crystal & symmetry & case & theory & remark & result \\
\hline
PtAl & P213 & free-standing 1.13 nm thick (111) film, 16 atomic layers, unlike faces with the top one Pt-terminated and cut 0.87 Å above the next Al layer, 300 K, current along [1-21] & RPBE on rescaled r²SCAN geometries & not checked against measurements & ballistic conductance per width 3.37 G₀/nm; ballistic conductance per cross-sectional area 0.229 ×10¹⁵ S/m²; ratio to the bulk's ballistic conductance per area 0.989; ratio to the bulk's conductivity (at the same constant relaxation time) 0.545 \\
RuAl & Pm$\bar{3}$m & free-standing 1.05 nm thick (110) film, 5-layer slab at 300 K, current in the [1$\bar{1}$0] direction & RPBE on rescaled r²SCAN geometries & not checked against measurements; functionals differ widely on its moments & ballistic conductance per width (Fermi level shifted by -0.2 eV) 13.9 G₀/nm; ballistic conductance per width (Fermi level shifted by -0.1 eV) 14.1 G₀/nm; ballistic conductance per width (Fermi level shifted by +0.1 eV) 10.7 G₀/nm; ballistic conductance per width (Fermi level shifted by +0.2 eV) 8.45 G₀/nm \\